{"compound": "PdCo₇Si₂Ge₂", "space_group": "Pm", "system": "neutral V_Ge defect (site 2 of 2), 24-atom cell", "method": "r²SCAN", "mean radial shift ⟨Δr⟩ of the defect's first neighbours (negative if inward) [Å]": -0.084, "greatest distance moved by any host atom [Å]": 0.340}